Computed values

With r²SCAN, we obtain for Al3S4 in Fd-3m a net magnetic moment μ of 0.00 Bohr magnetons per atom.

Calculations on Mg4Ag3Sn in R-3m with r²SCAN yield a net magnetic moment μ of 0.00 Bohr magnetons per atom.

With r²SCAN, we obtain for Ni4Fe3H in I4/mmm a net magnetic moment μ of 1.39 Bohr magnetons per atom.

With HSE06+D3, we obtain for ilmenite AgSbO3 in R-3 a net magnetic moment μ of 0.00 Bohr magnetons per atom.

With r²SCAN, we obtain for GaZrHf2N in Cmcm a net magnetic moment μ of 0.00 Bohr magnetons per atom.

Calculations on Th2Ge3Sb in Amm2 with r²SCAN yield a net magnetic moment μ of 0.00 Bohr magnetons per atom.

With r²SCAN, we obtain for PtCoO2 in R-3m a net magnetic moment μ of 0.00 Bohr magnetons per atom.

With r²SCAN, we obtain for Ga3Zn2Nd2 in Cmcm (remark: 4f moments left out) a net magnetic moment μ of 0.00 Bohr magnetons per atom.

With r²SCAN, we obtain for Ti3Pb2O8 in Cm a net magnetic moment μ of 0.00 Bohr magnetons per atom.

With r2SCAN+rVV10, we obtain for SnIn2Se4 in C2/m a net magnetic moment μ of 0.00 Bohr magnetons per atom.

With r2SCAN+U, we obtain for VTiO3 in R-3 a net magnetic moment μ of 0.00 Bohr magnetons per atom.

Calculations on CaPd2Au3 in Cmmm with r²SCAN yield a net magnetic moment μ of 0.00 Bohr magnetons per atom.

With HSE06, we obtain for Ti2ZnMgO6 in R3 a net magnetic moment μ of 0.00 Bohr magnetons per atom.

With HSE06, we obtain for SnIn5Sb3Te in P1 a net magnetic moment μ of 0.00 Bohr magnetons per atom.

With PBEsol, we obtain for Sc10As3Te3 in P-62m a net magnetic moment μ of 0.00 Bohr magnetons per atom.

With r2SCAN+rVV10, we obtain for Er6Ga2Al in Pnma (remark: 4f moments left out) a net magnetic moment μ of 0.00 Bohr magnetons per atom.

With r²SCAN, we obtain for Al10Ru2Gd in Cmcm a net magnetic moment μ of 0.00 Bohr magnetons per atom.

With r²SCAN, we obtain for ZrCs2O3 in Cmcm a net magnetic moment μ of 0.00 Bohr magnetons per atom.

Calculations on Ga2AgNaO4 in I-4 with r²SCAN yield a net magnetic moment μ of 0.00 Bohr magnetons per atom.

With r2SCAN+rVV10, we obtain for SmCs2F5 in Pnma (remark: 4f moments left out) a net magnetic moment μ of 0.00 Bohr magnetons per atom.

Calculations on delafossite PdCoO2 in R-3m with r²SCAN yield a net magnetic moment μ of 0.00 Bohr magnetons per atom.

With HSE06, we obtain for MoLuO4 in C2/c a net magnetic moment μ of 0.00 Bohr magnetons per atom.

Calculations on Cs2Li2As in P-3m1 with rev-vdW-DF2 yield a net magnetic moment μ of 0.00 Bohr magnetons per atom.

Calculations on EuAl2S4 in Cccm with r²SCAN (remark: the magnetic order is undecided) yield a net magnetic moment μ of 1.00 Bohr magnetons per atom.

Calculations on AlLa3Te6 in Cmc2_1 with r2SCAN+rVV10 yield a net magnetic moment μ of 0.00 Bohr magnetons per atom.

Calculations on AgZn2InS4 in Pmn21 with r²SCAN yield a net magnetic moment μ of 0.00 Bohr magnetons per atom.

With r²SCAN, we obtain for Au2YSi2 in I4/mmm a net magnetic moment μ of 0.00 Bohr magnetons per atom.

With r²SCAN, we obtain for Be2Ta3 in P4/mbm a net magnetic moment μ of 0.00 Bohr magnetons per atom.

With r²SCAN, we obtain for Ba2GeS4 in Pnma a net magnetic moment μ of 0.00 Bohr magnetons per atom.

Calculations on wurtzite ZnO in P6_3mc with HSEsol yield a net magnetic moment μ of 0.00 Bohr magnetons per atom. Measurements on ZnO (P63mc) find a saturation moment per atom of 0.0045 μB (298 K, defect-induced, 480 nm sputtered oxygen-tuned film; thicker films diamagnetic, SQUID magnetometry).

With r²SCAN, we obtain for arsenopyrite-type RhP2 in P2_1/c a net magnetic moment μ of 0.00 Bohr magnetons per atom.

Calculations on SnMn7N2 in P4/mmm with r²SCAN yield a net magnetic moment μ of 0.26 Bohr magnetons per atom.